Computed values

Q: What does HSEsol give for monoclinic As3 O9 Sb1 (space group P21/c, no. 14)?
A: The net magnetization is 0.00 Bohr magnetons per atom.

Task: estimate the DFT (r2SCAN) result for orthorhombic Cu1 Hg1 Zr1 (space group Pnma, no. 62).
Answer: net magnetization 0.00 Bohr magnetons per atom

Task: estimate the r²SCAN+rVV10 result for tetragonal Al2 Ca1 Se4 (space group I-4, no. 82).
Answer: net magnetization 0.00 Bohr magnetons per atom

Task: estimate the r²SCAN+rVV10 result for trigonal ordered Hg0.125Zn0.875S (space group P3m1, no. 156).
Answer: net magnetization 0.00 Bohr magnetons per atom

Q: What does r²SCAN+rVV10 give for monoclinic Au1 O13 P5 (space group P21, no. 4)?
A: The net magnetization is 0.00 Bohr magnetons per atom.

Task: estimate the DFT (r2SCAN) result for monoclinic F8 In1 Li1 Mg2 (space group P2/c, no. 13).
Answer: net magnetization 0.00 Bohr magnetons per atom

Q: What does r²SCAN+rVV10 give for tetragonal Ba1 Ca2 O7 Ru2 (space group P42/mnm, no. 136) (remark: the magnetic order is undecided)?
A: The net magnetization is 0.33 Bohr magnetons per atom.

Q: What does DFT (r2SCAN) give for rhombohedral Mn3 O6 W1 (space group R-3, no. 148)?
A: The net magnetization is 0.00 Bohr magnetons per atom.

Task: estimate the DFT (r2SCAN) result for orthorhombic Ni1 Pd2 Te2 (space group Ibam, no. 72).
Answer: net magnetization 0.00 Bohr magnetons per atom

Q: What does DFT (r2SCAN) give for monoclinic Cd1 Ga3 La4 (space group Cm, no. 8)?
A: The net magnetization is 0.00 Bohr magnetons per atom.

Task: estimate the DFT (r2SCAN) result for cubic ordered Hf0.25Zr0.75C (space group Pm-3m, no. 221).
Answer: net magnetization 0.00 Bohr magnetons per atom

Task: estimate the DFT (r2SCAN) result for tetragonal C2 Ca1 O1 Zr2 (space group P4/nmm, no. 129).
Answer: net magnetization 0.00 Bohr magnetons per atom